Crystal, Space group, System, Method, Electron band mass [m0]
Pb4Cd2O4BrCl3, P1, +0.75% biaxial strain in the (010) plane, DFT-HSE06, 0.46